DFT results

1. gas-phase cleavage of the parent ion GaFBr⁺ into the fragment ion GaBr⁺ and atomic F: ωB97M-V//ωB97X-D3(BJ) (remark: not checked against measurements) fragmentation energy at 0 K 4.25 eV
2. formation of the MoF$_5$⁻ product ion from gas-phase MoF$_5$(OH)⁻ by OH loss: ωB97M-V//ωB97X-D3(BJ) (remark: not checked against measurements) fragmentation energy at 0 K 3.19 eV
3. unimolecular decomposition IrO$_2$⁻ → O + IrO⁻ in vacuum: ωB97M-V//ωB97X-D3(BJ) (remark: not checked against measurements) fragmentation energy at 0 K 6.84 eV
4. the gas-phase dissociation 4-MeOC6H4NH2⁺ → C6H6NO⁺ (SMILES Nc1ccc([O])cc1) + CH3, parent molecule: 4-methoxyaniline: ωB97M-V//ωB97X-D3(BJ) (remark: not checked against measurements) fragmentation energy at 0 K 2.52 eV
5. neutral loss of H from rearranged gaseous MgH(OH)⁺ yielding the fragment ion Mg(OH)⁺: ωB97M-V//ωB97X-D3(BJ) (remark: not checked against measurements) fragmentation energy at 0 K 3.09 eV
6. gas-phase dissociation ZrF2(NMe2)2⁻ → ZrF2(NMe2)⁻ + NMe2: ωB97M-V//ωB97X-D3(BJ) (remark: not checked against measurements; the ion is at best metastable; a dipole-bound anion wouldn't show in this basis) fragmentation energy at 0 K 3.15 eV
7. the gas-phase dissociation BMe(NEt2)⁺ → B(NEt2)⁺ + CH3: ωB97M-V//ωB97X-D3(BJ) (remark: not checked against measurements) fragmentation energy at 0 K 5.58 eV
8. the gas-phase dissociation CH2=CHCN⁺ → C2H3⁺ + CN, parent molecule: acrylonitrile: ωB97M-V//ωB97X-D3(BJ) (remark: not checked against measurements) fragmentation energy at 0 K 3.75 eV
9. unimolecular decomposition YI$_3$⁻ → I + YI$_2$⁻ in vacuum: ωB97M-V//ωB97X-D3(BJ) (remark: not checked against measurements) fragmentation energy at 0 K 3.86 eV
10. the gas-phase dissociation SiCl2(OH)2⁻ → SiCl(OH)2⁻ + Cl: ωB97M-V//ωB97X-D3(BJ) (remark: not checked against measurements) fragmentation energy at 0 K 2.93 eV
11. gas-phase dissociation W(CO)4(SMe2)⁺ → W(CO)4⁺ + Me2S: ωB97M-V//ωB97X-D3(BJ) (remark: not checked against measurements; far from the other functionals) fragmentation energy at 0 K 2.57 eV
12. breakup of the free diatomic anion NbO⁻ into Nb⁻ and a neutral oxygen atom: ωB97M-V//ωB97X-D3(BJ) (remark: not checked against measurements; an atom's spin-orbit lowering may be too small) fragmentation energy at 0 K 7.83 eV
13. the gas-phase dissociation Ir(MeCp)(CO)⁺ → Ir(CO)⁺ + MeCp: ωB97M-V//ωB97X-D3(BJ) (remark: not checked against measurements) fragmentation energy at 0 K 4.88 eV
14. anion dissociation (LaOF⁻ → LaO + F⁻, gas phase): ωB97M-V//ωB97X-D3(BJ) (remark: not checked against measurements; the ion may have a lower form) fragmentation energy at 0 K 3.54 eV
15. the gas-phase dissociation TiCp(NH2)2⁺ → Ti(NH2)2⁺ + Cp: ωB97M-V//ωB97X-D3(BJ) (remark: not checked against measurements) fragmentation energy at 0 K 4.17 eV
16. the gas-phase dissociation GaEtCl⁻ → GaEt + Cl⁻: ωB97M-V//ωB97X-D3(BJ) (remark: not checked against measurements) fragmentation energy at 0 K 1.29 eV